ScTaC2 (space group R-3m); r2SCAN; volumetric mass density: 8.87 g/cc; E_coh: 7.63 eV/atom; DOS(EF): 0.12 per eV per atom
BeGaAsTe (space group P1), gap: HSE06, wavelength: 589, thickness: 500; r2SCAN; calculated Kane energy at the minimum direct band gap: 2.27 eV
Gd2B3C2 (space group Cmmm); r2SCAN; compression modulus: 150 GPa
EuZnPF (space group P4/nmm); r2SCAN; volumetric mass density: 6.33 g/cc; energy relative to the most stable decomposition products: -5 meV atom⁻¹; E_coh: 4.06 eV/atom
GeSbSe3 (space group R-3); rev-vdW-DF2; formation energy from the elements: -0.24 eV/atom
GdRh2GeSi (space group P4/mmm); r2SCAN; formation energy from the elements: -1.06 eV/atom
BeB2C2 (space group P3m1); r2SCAN; net magnetization: 0.00 μ_B/atom
Mn7O6Cl2 (space group P2); r2SCAN+U; volumetric mass density: 3.85 g/cc; energy relative to the most stable decomposition products: 85 meV atom⁻¹
Zn2NiO4 (space group Imma); PBE; shear modulus: 57 GPa; elastic modulus: 152 GPa
matlockite-type SrBrF (space group P4/nmm); HSE06; calculated electronic band gap: 6.46 eV
ClF5 (space group I4); r2SCAN+rVV10; net magnetization: 0.00 μ_B/atom
Pb2TiTcO6 (space group Amm2), double counting: following, kelvin: 600; PBEsol+DMFT at 600 K, paramagnetic; gap in the paramagnetic DMFT spectral function: 0.8 eV; largest PM-state long-lived site magnetic moment along one axis calculated with DMFT: 2.5 μ_B; max. local √⟨m_z²⟩ (DMFT): 2.74 μ_B